Computed values

β-OsP4 by DFT (r2SCAN) → highest phonon frequency 550 cm-1, mean phonon frequency 326 cm-1, Debye temperature of the mean phonon frequency 626 K, widest phonon gap 0 cm-1, zero point energy 60.7 meV/atom, isochoric specific heat at 298 K 0.319 J/(g K)
Bi4SnTe7 (space group P-3m1) by r2SCAN + SOC (remark: The undoped crystal's own electrons and holes change the coefficient by 10 μV/K or more up to 10¹⁹ per cm³ at 300 K, up to 10²⁰ at 600 K and up to 10²⁰ at 900 K, and the second set's often at heavier doping and lower temperature too. Those values, of which some even have their sign reversed, hang on the gap, and on giving electrons and holes the same relaxation time. r2SCAN usually makes a gap too narrow. HSE06 gives these bands a gap of 0.06 eV) → undoped conductivity over relaxation time (a, 300 K) 1.7 ×10¹⁸ per Ω m s, undoped conductivity over relaxation time (a, 600 K) 5.2 ×10¹⁸ per Ω m s, undoped conductivity over relaxation time (a, 900 K) 9.1 ×10¹⁸ per Ω m s
NaAsF6 (space group Fm-3m) by DFT (r2SCAN) (remark: has imaginary modes) → electronic permittivity 1.70, refractive index 1.30, birefringence 0.000, reflectance below the gap 0.017, electronic polarisability 5.81 Å³ per formula unit, highest polar longitudinal frequency 748 cm-1
Sr2Sb2O7 weberite, for T = 300 K by DFT (r2SCAN) → cubic forces at classical thermal displacements percent of harmonic 14, four phonon percent of heat carrying phonons scattering 15, tunnelling percent of conductivity 12
natisite-type Li2VSiO5 by hybrid DFT (HSE06) → electronic permittivity 3.19, refractive index 1.78, birefringence 0.044, reflectance below the gap 0.079, electronic polarisability 9.01 Å³ per formula unit
rhombohedral Al1 As1 Ga1 P1 (space group R3m, rhombohedral), conduction-band electrons by HSE06 + SOC → Seebeck coefficient at 900 K (doping 1e+18 per cm³) -655 μV/K, Seebeck coefficient at 900 K (doping 1e+19 per cm³) -458 μV/K, Seebeck coefficient at 900 K (doping 1e+20 per cm³) -266 μV/K, Seebeck coefficient at 900 K (doping 1e+21 per cm³) -116 μV/K
rhombohedral Ba6 O18 W3 Y2 (space group R-3m, rhombohedral), conduction-band electrons by HSE06 + SOC → highest power factor over relaxation time (300 K) 19 ×10¹⁰ W/(m K² s), highest power factor over relaxation time (600 K) 24 ×10¹⁰ W/(m K² s), highest power factor over relaxation time (900 K) 24 ×10¹⁰ W/(m K² s)
trigonal Ba1 Nb1 O6 Sb1 (space group P-31c, trigonal) by DFT (r2SCAN) → nearest neighbours (Sb–O) 1.99 Å, nearest neighbours (Nb–O) 2.00 Å, nearest neighbours (Ba–O) 2.73 Å
Mg2Nb2O7 (space group C2/m) by DFT (r2SCAN) → nearest neighbours (Nb–O) 1.83 Å, nearest neighbours (Mg–O) 2.02 Å
monoclinic S1 Se5 Sr6 (space group C2/m, monoclinic), hole carriers by HSE06 + SOC → Seebeck coefficient at 600 K (doping 1e+18 per cm³) 597 μV/K, Seebeck coefficient at 600 K (doping 1e+19 per cm³) 400 μV/K, Seebeck coefficient at 600 K (doping 1e+20 per cm³) 211 μV/K, Seebeck coefficient at 600 K (doping 1e+21 per cm³) 77 μV/K
cubic F4 Li1 Sb1 (space group P213, cubic) by DFT (r2SCAN) (remark: has imaginary modes; without LO-TO splitting) → highest zone-center phonon 587 cm-1
triclinic O12 Sc4 Ti3 (space group P1, triclinic), for T = 300 K by DFT (r2SCAN) → frequency below which heat is carried (50%) 69 cm-1, frequency below which heat is carried (90%) 289 cm-1
monoclinic Pd1 Se2 (space group P21/c, monoclinic) by r2SCAN+rVV10 → rms displacement at 298 K (Pd, a) 0.151 Å, rms displacement at 298 K (Pd, b) 0.083 Å, rms displacement at 298 K (Pd, c) 0.082 Å, rms displacement at 298 K (Se, a) 0.134 Å, rms displacement at 298 K (Se, b) 0.095 Å, rms displacement at 298 K (Se, c) 0.090 Å
triclinic Au1 Gd3 O6 (space group P-1, triclinic) by r2SCAN and HSE06 → electronic permittivity 4.45, ionic permittivity 11.9, refractive index 2.11, birefringence 0.277, reflectance below the gap 0.127, electronic polarisability 18.0 Å³ per formula unit
cubic Hf1 Ru2 Si1 (space group Fm-3m, cubic) by DFT (r2SCAN) → strongest infrared line 197 cm-1, strongest infrared line's intensity 2528 km/mol, total infrared intensity 4244 km/mol, highest polar longitudinal frequency 310 cm-1
rhombohedral Ir1 Mg3 O6 (space group R-3, rhombohedral) by r2SCAN and HSE06 → highest polar longitudinal frequency 786 cm-1
hexagonal Mo3 Se8 W1 (space group P-6m2, hexagonal) by r2SCAN+rVV10 and r2SCAN → strongest infrared line 287 cm-1, strongest infrared line's intensity 256 km/mol, total infrared intensity 316 km/mol, highest polar longitudinal frequency 355 cm-1
triclinic C9H6O7Sr (space group P-1, triclinic), hole carriers by HSE06 + SOC → Seebeck coefficient at 300 K (doping 1e+18 per cm³) 692 μV/K, Seebeck coefficient at 300 K (doping 1e+19 per cm³) 494 μV/K, Seebeck coefficient at 300 K (doping 1e+20 per cm³) 297 μV/K, Seebeck coefficient at 300 K (doping 1e+21 per cm³) 111 μV/K
orthorhombic H12 Li4 N6 Zn1 (space group C2221, orthorhombic) by DFT (r2SCAN) (remark: signs depend on the cell's orientation) → piezoelectric strain coefficient (d14) -1.2 pC/N, piezoelectric strain coefficient (d25) 2.1 pC/N, piezoelectric strain coefficient (d36) -0.2 pC/N
monoclinic O12 Pb4 Ti1 Zr3 (space group Cm, monoclinic) by DFT (r2SCAN) → elastic constant (C11) 183 GPa, elastic constant (C12) 72.5 GPa, elastic constant (C13) 107 GPa, elastic constant (C22) 238 GPa, elastic constant (C23) 99.6 GPa, elastic constant (C33) 161 GPa
orthorhombic Ba2 La2 Se5 (space group Cmce, orthorhombic), for T = 300 K by r2SCAN+rVV10 → cubic forces at classical thermal displacements percent of harmonic 17, four phonon percent of heat carrying phonons scattering 7, tunnelling percent of conductivity 15
rhombohedral Mn5 O15 Sr6 (space group R32, rhombohedral) by r2SCAN+U → rms displacement along one axis at 298 K (Sr) 0.089 Å, rms displacement along one axis at 298 K (Mn) 0.069 Å, rms displacement along one axis at 298 K (O) 0.093 Å
Na10EuSn12 (space group I-43m) by r2SCAN and PBEsol+U → elastic constant (C11) 34.7 GPa, elastic constant (C12) 18.0 GPa, elastic constant (C44) 16.2 GPa
α-SnS (space group Pnma), electrons by HSE06 + SOC → highest power factor over relaxation time (300 K) 12 ×10¹⁰ W/(m K² s), highest power factor over relaxation time (600 K) 40 ×10¹⁰ W/(m K² s), highest power factor over relaxation time (900 K) 76 ×10¹⁰ W/(m K² s)